## monoclinic ZrICl in C2/m, Br substituting for Cl (Br$_{\mathrm{Cl}}$), dopant: Br, 5.56%
HSE06+D3(BJ) results
calculated widest band gap in the vicinity of the Fermi level: 1.137 eV
calculated HOMO-LUMO gap: 1.137 eV

## tetragonal Cd$_2$SnSe$_4$ in I-4, Ti substituting for Sn (Ti$_{\mathrm{Sn}}$), 1 in every 5 substituted
DFT-HSE06 results
calculated widest band gap in the vicinity of the Fermi level: 1.974 eV
calculated HOMO-LUMO gap: 1.974 eV

## rhombohedral NaLi$_2$InF$_6$ in R3, neutral Li-site vacancy (V$_{\mathrm{Li}}$) (site 2 of 2), 40-atom simulation cell
DFT-HSE06 results
calculated widest band gap in the vicinity of the Fermi level: 7.359 eV
calculated HOMO-LUMO gap: 0.000 eV
total spin moment m$_s$ of the cell: 1 μB
largest local magnetic moment (spin contribution): 0.105 μB

## theta-Al2O3 in C2/m
PBEsol0 results
calculated widest band gap in the vicinity of the Fermi level: 7.217 eV
calculated HOMO-LUMO gap: 7.217 eV
experiment: band gap = 7.4 eV (θ)

## hexagonal LaSF in P6$_3$/mmc, neutral S-site vacancy (V$_{\mathrm{S}}$), 24-atom simulation cell
EV93 results
calculated widest band gap in the vicinity of the Fermi level: 2.357 eV
calculated HOMO-LUMO gap: 0.033 eV
experiment: undoped LaSF (tetragonal, PbFCl type, P4/nmm): optical gap = 3.0 eV (diffuse reflectance)

## monoclinic GaAl$_3$N$_3$P in Pm, Si substituting for Ga (Si$_{\mathrm{Ga}}$), 1 in every 4 substituted
DFT-r2SCAN results
calculated widest band gap in the vicinity of the Fermi level: 0.706 eV
calculated HOMO-LUMO gap: 0.000 eV

## tetragonal Ba$_2$CuWO$_6$ in I4/mmm, neutral Ba-site vacancy (V$_{\mathrm{Ba}}$), 30-atom simulation cell
MS0 results
remark: doubtful: the run may have ended in a false, metastable or unconverged electronic or spin state
calculated widest band gap in the vicinity of the Fermi level: 1.956 eV
calculated HOMO-LUMO gap: 0.000 eV

## monoclinic MgSc$_6$HfO$_{12}$ in C2
DFT-HSE06 results
calculated widest band gap in the vicinity of the Fermi level: 5.456 eV
calculated HOMO-LUMO gap: 5.456 eV

## BaZrF6 in Cmme
ωB97X results
calculated widest band gap in the vicinity of the Fermi level: 14.34 eV
calculated HOMO-LUMO gap: 14.34 eV

## tetragonal Ga$_4$NPAs$_2$ in P-4m2, neutral N-on-P antisite defect (N$_{\mathrm{P}}$), 32-atom simulation cell
HISS results
calculated widest band gap in the vicinity of the Fermi level: 0.644 eV
calculated HOMO-LUMO gap: 0.644 eV

## monoclinic CdZn$_5$S$_6$ in Cm, neutral S-site vacancy (V$_{\mathrm{S}}$) (site 5 of 6), 24-atom simulation cell
DFT-PBEsol results
calculated widest band gap in the vicinity of the Fermi level: 1.548 eV
calculated HOMO-LUMO gap: 1.548 eV

## monoclinic Al$_3$N$_2$P in Cm, neutral N-site vacancy (V$_{\mathrm{N}}$) (site 4 of 4), 36-atom simulation cell
DFT (LDA) results
remark: doubtful: the moment doesn't fit the electron count, so bands are partly filled on this k-mesh
calculated widest band gap in the vicinity of the Fermi level: 0.290 eV
calculated HOMO-LUMO gap: 0.000 eV